Compound, Space group, Case, Theory, Remark, Result
rhodium silicide, Pnma, "diffusion of interstitial He, via kick-out of Si by He, along [100], the slowest diffusion direction", PBEsol + harmonic transition-state theory on rescaled r²SCAN geometries and vibrations, not checked against measurements, log10 of the diffusion coefficient in m²/s at 100 °C -24.4; log10 of the diffusion coefficient in m²/s at 400 °C -15.9; log10 of the diffusion coefficient in m²/s at 800 °C -12.0; diffusion activation energy Q (from the slope of the Arrhenius plot at 400 °C) 1.40 eV; common logarithm of the diffusion frequency factor D₀ in m²/s at 400 °C -5.5
(101)-oriented alpha-cristobalite SiO2 with 4.9 Q3 Si-OH surface sites per nm², -, "band of the rock of CH3 bonded to Si (the highest in wavenumber of 3 such; 3 modes per cell) at the reacting site before the step O-SiMe3* + GaMe3 → O-GaMe2* + SiMe4 (earlier: SiMe3(NMe2) binds at O-H and loses NMe2 as HNMe2), 1.6 nm² per periodic cell", r²SCAN+rVV10, -, fraction of the band's vibrational character from the assigned motion 69 %
HZO, Pc, "substitutional Ga on the Hf site next to substitutional Ga on the Hf site, polar orthorhombic phase, Hf and Zr in alternate (001) planes, charge -1, spin 1/2, about C1 symmetry, nucleus: Ga with 4 O at 1.90 to 1.97 Å, part of the defect, 2.7 Å from the atom with the most spin", DD-PBE0 on HSE06 geometries, this charge is never the stable one, C_Q(⁶⁹Ga) 23.4 MHz; N↑ − N↓ in the atom's Voronoi cell -0.001 electrons
amorphous indium gallium zinc oxide with an atomic ratio of In:Ga:Zn = 3:2:1, -, "In atom (bonded to 5 O; to 6 O without the defect; 2.58 Å from the defect) at an O vacancy with two H 2.1 and 4.1 Å away (charge +2; as one H on metal and a hydroxyl; the missing O was bonded to 1 In and 2 Ga; the metals nearest to the vacant site are Ga at 2.4 Å, In at 2.5 Å, Ga at 2.6 Å, In at 3.2 Å and In at 3.3 Å)", HSE06 on r²SCAN geometries, "such values missed their lab check, which had only other elements; a learned potential made the glass", ¹¹⁵In quadrupolar coupling constant C_Q -163 MHz
"bare Si(001)-(2×1) surface, biaxial strain +3.0%", -, "reaction S (adatom) + Si (top layer) → S (top layer) + Si (adatom) (an adatom's exchange into the top layer), in-plane supercell area 2.51 nm²", HSE06-D3(BJ)//r²SCAN+rVV10, not checked against measurements; a bare dimer is flat rather than buckled in some state; a lower path may exist; a structure isn't fully relaxed; on this stretched face a flat dimer may be lower, activation energy (largest minimum-to-saddle rise) 2.37 eV; reverse activation barrier E_a(rev) 0.92 eV
cubic scandium oxide, -, "substitutional Mg on the Sc site next to H at an interstitial site, global-minimum configuration found for each charge state", r2SCAN, not checked against measurements, "P_min (q = 0), lowest principal value of the elastic dipole tensor P_ij (P > 0 for expansion) -2.9 eV; middle principal value of the elastic dipole tensor P_ij at q = 0 (positive = expands the crystal) 0.3 eV; highest principal component of the elastic dipole tensor, P_max (charge state 0, positive for expansion of the host) 2.2 eV"
rutile titanium dioxide, -, "substitutional Os on the Ti site, charge 0, spin 1, about D2h symmetry, nucleus: Ti with 6 O at 1.91 to 2.00 Å, 3.59 Å from the atom with the most spin, mean of 4 alike", r²SCAN on HSE06 geometries, not checked against measurements, e²qQ/h of ⁴⁷Ti -18.0 MHz
hexagonal La2O3, P-3m1, "Fe on La's site, net spin 4 μB at charge -1 and 3 μB at charge -2", DD-r²SCAN, it has rearranged away from the named sites, (-/2-) charge transition level above the VBM 5.05 eV; (-/2-) charge transition level below the CBM 0.98 eV